Calculated properties

At the mBEEF level, Ba4O3 [R-3m] (at 4 GPa) shows a calculated energy band gap of 0.00 eV. According to r²SCAN, V3MoCo3Al [#187] has a mass per unit volume of 7.543 g/cc, a mean nearest-neighbor separation of 2.515 Å, a unit cell dimension a of 5.371 Å, a lattice parameter c of 3.988 Å and an average of the 12 shortest interatomic distances from the V site of 2.612 Å. At the r²SCAN level, TiAuZn2 [P4/mmm] shows an enthalpy of formation of -0.25 eV/atom. According to AM05, MnReIr8 [#83] (spins parallel) has a largest on-site spin moment of 2.368 μB. According to HSE, Y2Si2O7 (YPS) [#12] (on the lattice of La2Si2O7) has a calculated direct band gap of 5.936 eV. According to PET-OMat-S (machine-learned potential), Lu2Mn2O3Se2 [#139] (remark: not the ground state) has an atomic volume of 16.8 Å³ per atom. At the PET-OMat-S (machine-learned potential) level, U2Zr [#191] shows an atomic volume of 21.0 Å³ per atom. At the r²SCAN level, La4FeCuCo2Ge8 [Cm] (-1.5% biaxial strain in the (001) plane) shows an atomic volume of 19.1 Å³ per atom. According to r²SCAN, TiNi2Pt [#123] (+3% biaxial strain in the (001) plane, other dimensions held) (remark: doubtful: the average over energy may be far from the value at the Fermi level itself, and can even change the other way) has a DOS near EF (about ±0.2 eV) of 0.437 states/eV per atom. At the GGA-PBEsol level, SnSi2 [#139] shows a DOS near EF (about ±0.2 eV) of 0.463 states/eV per atom, an average Fermi velocity of 12.51 10⁵ m/s and an E − E(C2/m) of 46.92 meV atom⁻¹. At the r²SCAN level, Zn2SSe [#8] (Cm order with 61% unlike pairs) shows a total energy minus that of the Cm configuration in which 44% of pairs are unlike of -3.145 meV atom⁻¹. At the PET-OMAD-S (machine-learned potential) level, Ga5Al3PSb7 [#25] (remark: without LO-TO splitting) shows a highest phonon wavenumber at q = 0 (without LO–TO splitting) of 350 cm-1. According to PET-OMat-S+D3(BJ) (machine-learned potential), AgCdPS4 [#82] has a c44 of 13.69 GPa, a VRH Poisson's ratio of 0.371, an isotropic aggregate VP of 3.369 km s⁻¹, a S-wave velocity of the polycrystalline material of 1.526 km s⁻¹ and an elastic Debye temperature θD of 178.6 K. According to r²SCAN+D3(BJ), InGaSSe [#186] has a hole effective mass mh* harmonically averaged over directions of 0.358 m₀. According to GGA-PBEsol, TiCo [#62] has a DOS near EF (about ±0.2 eV) of 0.837 states/eV per atom. At the HSE level, CaAg2S2 [#141] shows an atomic volume of 22.0 Å³ per atom. According to GGA-PBEsol, Ca2SiTe4 [#74] (Imma order with 46% unlike pairs) has a mass per unit volume of 4.949 g/cc, a mean nearest-neighbor separation of 2.914 Å, a unit cell dimension a of 7.397 Å, a lattice parameter b of 9.178 Å and a lattice parameter c of 12.23 Å. At the DSH level, LaAu2InO4 [#12] shows a calculated direct band gap of 3.038 eV. At the PBEsol+DMFT level, YRuPO [#129] (+1% biaxial strain in the (001) plane, other dimensions held) shows a largest screened d-shell local moment in the paramagnetic phase of 0.077 μB, a largest instantaneous d-shell magnetic moment of 1.444 μB and a quasiparticle mass enhancement of 1.085. According to HSE, TaWCo3Cu [R3m] has an atomic volume of 13.1 Å³ per atom. According to r²SCAN, CsGeSbI6 [#149] has an average electron effective mass of 0.65 m₀. According to HSE, Al2SnSe [I-42d] has a calculated energy band gap of 1.59 eV. At the SCAN level, WSbBi [#139] (-0.8% uniaxial strain along [001]) shows a DOS near EF (about ±0.2 eV) of 0.435 states/eV per atom. At the GGA-PBEsol level, MgCu2SiSSe3 [#8] shows an atomic volume of 20.7 Å³ per atom.